crystal	space group	method	result
CuBa2LiAs2	P-6m2	r²SCAN+rVV10	formation energy -1.03 eV per atom
RuCeSi	P4/nmm	DFT (r2SCAN)	magnetisation 0.24 T; spin polarisation at Fermi level 23 %
Ca2SnO2S2	C2/m	DFT (r2SCAN)	mean Bader basin volume (Ca) 13.1 Å³; mean Bader basin volume (Sn) 12.4 Å³; mean Bader basin volume (O) 14.3 Å³; mean Bader basin volume (S) 29.8 Å³
SrSn	Cmcm	DFT (r2SCAN)	calculated band gap with spin-orbit coupling 0.00 eV
CuYSrTe3	P21/m	r²SCAN+rVV10	electrons per atom (filled shells, Y 4d) 1.9; electrons per atom (filled shells, Cu 3d) 9.9; band centre from the valence band top (filled shells, Cu 3d) -2.24 eV; electrons per atom (filled shells, Te 5s) 1.8; band centre from the valence band top (filled shells, Te 5s) -11.17 eV; electrons per atom (filled shells, Te 5p) 4.9
FeLi2Si4O10	P-1	r²SCAN+U	net magnetic moment 0.24 μB per atom
Sc4Se3S	Cmmm	DFT (r2SCAN)	states at the Fermi level per eV per atom of its element (Sc 3d) 0.88; states at the Fermi level per eV per atom of its element (Se 4p) 0.058; states at the Fermi level per eV per atom of its element (S 3p) 0.026
MnV2	I4/mmm	DFT (r2SCAN)	absorption of a small sphere in water (400 to 700 nm) 8.3 μm²/μm³; absorption of a small sphere in water (700 to 1350 nm) 3.8 μm²/μm³